- reaction Ru(hfac)2(CO)2* → Ru(hfac)2(CO)* + CO* on Ru(0001) precovered with 23.9 B per nm², 1.59 nm² cell, hfac: hexafluoroacetylacetonate: rev-vdW-DF2 (remark: this method missed its lab check on clean surfaces' barriers; the barrier may be too high, as the path starts above the reactants' lowest state; the search may have missed a lower arrangement of the layer) energy barrier for the surface reaction from the adsorbed initial state 1.53 eV, transition-state energy relative to the gas-phase reactant 0.33 eV, ΔEa,app (covered − clean), with gas-phase reference states 3.35 eV
- Si₂H₆* → SiH₃SiH₂* + H* on Ni/Si-terminated NiSi(111) with 8.6 preadsorbed CO per nm², supercell area of 1.16 nm²: optB88-vdW//rev-vdW-DF2 (remark: the same calculation in rev-vdW-DF2 missed its lab check on clean surfaces' barriers; the surface itself rearranges; the layer rearranges into a higher form than its reference, and a lower one may exist) energy barrier for the surface reaction from the adsorbed initial state 1.31 eV, reverse barrier height, Eb,rev, from products at infinite separation on the surface 1.18 eV, transition-state energy relative to the gas-phase reactant 0.83 eV
- dissociation of adsorbed MoO₂I₂ into adsorbed MoO₂I and I on CO-precovered Mo(321) (7.2 CO per nm²), supercell area of 1.11 nm²: r²SCAN+rVV10//rev-vdW-DF2 (remark: the same calculation in rev-vdW-DF2 missed its lab check on clean surfaces' barriers; the layer rearranges into a higher form than its reference, and a lower one may exist; it may split as it lands; the saddle has no imaginary mode on a rigid slab; the surface itself rearranges; the top lies below the separated reactants or products) energy barrier for the surface reaction from the adsorbed initial state -0.02 eV
- loss of H from cyclo[CH₂CHCHCHCHCH](a) to yield C₆H₆(a) + H(a) on Pt(111): rev-vdW-DF2 (remark: this method missed its lab check) energy barrier for the surface reaction from the adsorbed initial state 0.70 eV
- Cl atom transfer from adsorbed AlCl₂ to the Al-terminated Ni₂Al₃(101̄1) surface, leaving AlCl*: r²SCAN+rVV10//rev-vdW-DF2 (remark: the same calculation in rev-vdW-DF2 missed its lab check) energy barrier for the surface reaction from the adsorbed initial state 0.09 eV
- scission of surface-bound CH₂CCCCH into surface-bound CH₂CCC and CH on the Co/Si termination of CoSi₂(110): rev-vdW-DF2 (remark: this method missed its lab check; the surface itself rearranges) energy barrier for the surface reaction from the adsorbed initial state 1.30 eV
- surface reaction cod* → cyclo[CH₂CH₂CHCHCH₂CHCHCH]* + H* on the (100) facet of Rh, cod: 1,5-cyclooctadiene: r²SCAN+rVV10//rev-vdW-DF2 (remark: the same calculation in rev-vdW-DF2 missed its lab check) energy barrier for the surface reaction from the adsorbed initial state 0.08 eV, transition-state energy relative to the gas-phase reactant -2.73 eV
- the reaction Hf(NH2)Cp2Cl2* → HfCp2Cl2* + NH2* on Hf/N-terminated HfN(100): r²SCAN+rVV10//rev-vdW-DF2 (remark: the same calculation in rev-vdW-DF2 missed its lab check; an adsorbate's ring lies on the surface, and has nearly left its metal) energy barrier for the surface reaction from the adsorbed initial state 1.62 eV